Computed values

[HSE06 ΔSCF on r2SCAN geometries] amorphous InGaZnO4 (cooled at 270 K/ps), Ga atom (neighbours O at 1.86, 1.92, 1.93 and 2.20 Å; H at 1.59 Å; nearest metal Zn at 2.94 Å; 1.59 Å from the defect) at interstitial H (charge -1; as H on metal; nearest metals Ga at 1.6 Å, Zn at 2.3 Å, Zn at 2.5 Å, In at 3.1 Å and Ga at 3.1 Å) (remark: not checked against measurements; a learned potential made the glass; usually not the lowest form at this charge; without the cell's charged background, about 0.2 eV higher per unit of positive charge): core-level Ga 2p binding-energy shift (relative to its element's mean in the defect-free film) = -0.34 eV